1. B2 PdBe in Pm-3m, no. 221: r2SCAN Pd 4d partial density of states at the Fermi level per eV per Pd atom 0.46